{"compound": "In3Ga4SbAs6", "space_group": "Cm", "system": "+2% biaxial strain in the (001) plane", "method": "DFT (r2SCAN)", "strain energy Es [meV atom⁻¹]": 8.114, "average in-plane stress (σxx + σyy)/2 (tensile > 0) [GPa]": 2.502}
{"compound": "Cl6 Pt1 Ta1", "space_group": "C2/m", "method": "r2SCAN+rVV10", "average distance from the Cl site to the atoms in its nearest-neighbour shell [angstrom]": 2.363}
{"compound": "Mg1 Ti1 Zn1", "space_group": "P4/nmm", "system": "on the lattice of MgHfZn", "method": "hybrid DFT (HSE06)", "computed bandgap [eV]": 0.00}
{"compound": "Ca7Bi3O2", "space_group": "I4/mmm", "method": "DFT (LDA)", "D(E) averaged from about 0.4 eV below to about 0.4 eV above EF [states/eV per atom]": 0.449}
{"compound": "C1 Ta1 Zr2", "space_group": "Cmmm", "system": "on the lattice of TaTi2C", "method": "vdW-DF-C09", "D(E) averaged from about 0.2 eV below to about 0.2 eV above EF [states/eV per atom]": 0.542, "average vF [10⁵ m/s]": 4.487}
{"compound": "Po1 Te1 Zr1", "space_group": "P6₃mc", "method": "rev-vdW-DF2", "D(E) averaged from about 0.2 eV below to about 0.2 eV above EF [states/eV per atom]": 0.387}
{"compound": "Al2 Co1 Cu3 Hf2", "space_group": "P3m1", "system": "-1.6% uniaxial strain along [11-20]", "method": "hybrid DFT (HSE06)", "D(E) averaged from about 0.2 eV below to about 0.2 eV above EF [states/eV per atom]": 0.399, "strain energy Es [meV atom⁻¹]": 2.103, "σ (uniaxial, tension positive) [GPa]": -3.031}
{"compound": "Pt5NiAs", "space_group": "P4/mmm", "method": "PET-OMat-S (machine-learned potential)", "V/N [A^3/atom]": 15.8}